Simulation summary

Compound  Space group  Theory  Remark  Largest spin moment on one atom [μB]
Fe₆Nb₆SO₂₃  P1, no. 1  LDA  not the ground state  3.839
RbCrCl3  C2/c  r2SCAN  not the ground state  3.578